Calculated properties

Formula, Space group, Case, Method, Remark, Result
Nb2Pt3S8Se2, P-3m1, "neutral Se vacancy, 45-atom cell, from the pure elements", rVV10, -, defect formation energy 1.1 eV
Ba2Bi2O2Te3, C2/m, "(010) surface, 6.5 Å film", HSE06, doubtful: it includes the strain energy of another functional's geometry, surface energy 0.6 J/m²